optB88-vdW run on Mg7Sc [Fm-3m], Y substituting for Sc, 1 in 8 (remark: doubtful: it includes the strain energy of another functional's geometry) finished: ΔE_sub = -0.09 eV
r²SCAN+rVV10 run on Y5Ge3 [Fmmm], In substituting for Ge (9-fold site), 1 in 12 finished: ΔE_sub = 1.20 eV
DFT (LDA) run on Mg6ZnAl [No. 187], point defect Ge_Al, site fraction 1/6 (remark: doubtful: it includes the strain energy of another functional's geometry) finished: ΔE_sub = -0.38 eV
rVV10 run on NaAg2TlSe2 [No. 164], point defect Br_Se, site fraction 1/18 (remark: doubtful: it includes the strain energy of another functional's geometry) finished: ΔE_sub = -0.27 eV
DFT-HSE06 run on HfMo3Se2Te6 [No. 156], point defect Br_Te (site 6 of 6), site fraction 1/24 (remark: doubtful: it includes the strain energy of another functional's geometry) finished: ΔE_sub = -1.19 eV
DFT-PBEsol run on HfZr3O [No. 166], point defect F_O, site fraction 1/7 finished: ΔE_sub = 2.24 eV
MACE-MPA-0 (machine-learned potential) run on cubic In2O3, point defect Be_In (site 2 of 2), site fraction 1/16 finished: ΔE_sub = 0.34 eV
DFT-HSE06 run on BaNiGa2 [No. 63], point defect Fe_Ni, site fraction 1/8 finished: ΔE_sub = 1.08 eV
MACE-MPA-0 (machine-learned potential) run on n = 2 Ruddlesden–Popper Sr3Ti2O7, point defect Si_Ti, site fraction 1/8 finished: ΔE_sub = 1.73 eV
DFT-r2SCAN run on MoAl12 [No. 204], point defect Be_Al, site fraction 1/48 (remark: doubtful) finished: ΔE_sub = 0.84 eV
DFT-r2SCAN run on Hf3TiO8 [No. 215], point defect F_O (3-fold site), site fraction 1/16 finished: ΔE_sub = 0.91 eV
DFT-PBEsol run on CaScCuSe3 [Cmcm], Pb substituting for Cu, 1 in 6 (remark: doubtful) finished: ΔE_sub = 3.04 eV
DFT-r2SCAN run on MgHgS2 [No. 1], point defect Ag_Mg (site 1 of 2), site fraction 1/8 finished: ΔE_sub = 4.00 eV
optPBE-vdW run on Ag3BiSe4 [No. 121], point defect Na_Ag (site 1 of 2), site fraction 1/12 (remark: doubtful: it includes the strain energy of another functional's geometry) finished: ΔE_sub = -1.43 eV
PET-OMat-S (machine-learned potential) run on MgCu2Zn4 [No. 139], point defect Mn_Mg, site fraction 1/4 finished: ΔE_sub = 0.65 eV
r²SCAN+rVV10 run on Sr3CaAl8 [P3m1], Na substituting for Sr (next to 12 Al and 4 Sr), 1 in 9 (remark: doubtful: it includes the strain energy of another functional's geometry) finished: ΔE_sub = 0.84 eV